First-principles data

crystal & symmetry & system & theory & result \\
\hline
SnHfS3Se & No. 156 & antimony at the sulfur position (site 4 of 6), substituted fraction x = 1/18 & r2SCAN+D3(BJ) & length of lattice vector a 3.689 angstrom; lattice constant c 24.51 angstrom; average bond length at the dopant site (3 nearest neighbors) 2.896 angstrom; change in average atomic volume 1.927 % \\
Cd4S3Te & No. 8 & bromine at the tellurium position, substituted fraction x = 1/4 & HSE06 & substitutional energy 0.38 eV \\
RuNiLaGe2 & No. 119 & (100) facet, slab thickness = 6.1 Å & LDA & work function Φ 3.91 eV \\
GaAgP2Se4S2 & No. 5 & - & HSE06+D3 & onset energy of strong light absorption (abs. coeff. 10/μm) 3.254 eV; spectral reflectance at 589 nm 23.71 %; refractive index at 589 nm 2.898; extinction coefficient at 589 nm 0.021; refractive index at 193 nm 2.568; extinction coefficient at 193 nm 1.872 \\